## gaseous ZnF(NH2), name: amidofluorozinc
ωB97M-V//ωB97X-D3(BJ) results
N(2p) character of the hole left by vertical ionisation: 91 %
r.m.s. radius of the orbital that loses an electron on vertical ionisation: 1.2 Å

## gaseous Cu(NMe2)2, name: bis(dimethylamido)copper
ωB97M-V//ωB97X-D3(BJ) results
remark: spin-contaminated
N(2p) character of the hole left by vertical ionisation: 74 %
H(1s) character of the hole left by vertical ionisation: 15 %
Cu(3d) character of the hole left by vertical ionisation: 9 %
r.m.s. radius of the orbital that loses an electron on vertical ionisation: 1.5 Å

## gaseous SiH(NH2)3, name: triaminosilane
ωB97M-V//ωB97X-D3(BJ) results
N(2p) character of the hole left by vertical ionisation: 98 %
r.m.s. radius of the orbital that loses an electron on vertical ionisation: 1.9 Å

## gaseous ZnCl(NMe2), name: chloro(dimethylamido)zinc
ωB97M-V//ωB97X-D3(BJ) results
N(2p) character of the hole left by vertical ionisation: 75 %
H(1s) character of the hole left by vertical ionisation: 18 %
r.m.s. radius of the orbital that loses an electron on vertical ionisation: 1.5 Å